DFT results

crystal	space group	system	method	result
Cs3Ir2Br9	P63/mmc	-	r2SCAN	total magnetic moment per atom 0.0 μB/atom
NaNbN2	R-3m	-	QSGW with the vertex	QP energy gap at the vertex-corrected QSGW level 2.04 eV; vertex-corrected QSGW direct band gap 2.33 eV
titanium arsenide (TiAs)	Fm-3m	-	PBEsol with the coupling to phonons	electronic heat capacity coefficient γel 6.18 mJ/(mol K²)
Hg2AsBr	Pmma	-	r²SCAN+D4	electron effective mass m* 0.11 m0
RbMgHF2	P4/mmm	-	r²SCAN+rVV10	volumetric mass density 3.71 g/cm³; energy above the convex hull of competing phases 20 meV/atom; E_coh 3.85 eV per atom
CaSnGe4Te6	Cm	-	rev-vdW-DF2	volumetric mass density 5.69 g/cm³; energy above the convex hull of competing phases 44 meV/atom
vanadium antimonide (VSb)	I41md	ISPIN = 1	r2SCAN	average volume per atom 19 Å³/atom
Li2PdAt6	P-31m	-	HSE06 with spin-orbit coupling	bandgap calculated using HSE06 with SOC 0.00 eV; signed inversion gap at the HSE06 level (positive if normal, negative if inverted) -0.40 eV; HSE06 topological band gap 0.00 eV
SrZr2N3	P-3m1	-	r²SCAN+rVV10	transparency bandwidth above the lowest plasmon energy 0.00 eV; spectral width of the hyperbolic region 0.00 eV; CIE 1976 a,b chroma 26; L* 40; CIELAB red–green component 9; b* -25
Sc2TiPt3	Immm	-	r²SCAN, from the optical spectrum	plasma frequency of the Drude term 3.82 eV
PtUO4	Immm	temperature: 600, doping: 20	scattering in proportion to the density of states in r²SCAN with spin-orbit coupling	Seebeck coefficient α with DOS-proportional scattering at an n-type carrier density of 10²⁰ cm⁻³ and 600 K -380 μV/K; thermopower at p = 10²⁰ cm⁻³ and T = 600 K with a scattering rate proportional to the density of states 157 μV/K
BiThN	P4/nmm	-	r²SCAN+rVV10	average volume per atom 24 Å³/atom